DFT results

- Ag2ZnP2O7 in P42/mnm: r2SCAN E_form -1.75 eV per atom
- RhAs3 in Im-3: r2SCAN+rVV10 E_form -0.50 eV per atom
- InNZr₂ in P6₃/mmc, No. 194: LDA E_form -1.33 eV per atom
- Cl₆Cs₂LiSb in Fm3̄m, No. 225: r2SCAN+rVV10 E_form -1.86 eV per atom
- Al2Se3 in Cc: HSE06 E_form -0.99 eV per atom [measured: formation enthalpy = -566.9 kJ/mol, or -1.175 eV/atom (monoclinic, 298.15 K)]
- AsCu₃S₄ in P4̄3m, No. 215: r2SCAN E_form -0.27 eV per atom [measured: AsCu3S4 (enargite, Pmn21): formation enthalpy = -179 kJ/mol (298.15 K)]
- Ag₂CdSe₄Si in Pmn2₁, No. 31: r2SCAN E_form -0.45 eV per atom
- Nb₂Se in C2/m, No. 12: r2SCAN E_form -0.62 eV per atom
- GaN₂Zr₄ in P6₃/mmc, No. 194: PBEsol E_form -1.30 eV per atom
- PtTl in P6₃/mmc, No. 194: r2SCAN E_form -0.19 eV per atom
- N₃VZn₂ in Cmc2₁, No. 36: r2SCAN+rVV10 E_form -0.64 eV per atom
- NiSi₂₄Ta₁₁ in C2, No. 5: r2SCAN E_form -0.39 eV per atom
- As₃Ge₂Sn in P3̄m1, No. 164: r2SCAN+rVV10 E_form 0.06 eV per atom
- huntite-type B₄LaO₁₂Sc₃: r2SCAN E_form -3.30 eV per atom
- Pb3O5 in Cmce: r2SCAN E_form -1.00 eV per atom
- Co₃ScTi₂ in P4/mmm, No. 123: r2SCAN E_form -0.39 eV per atom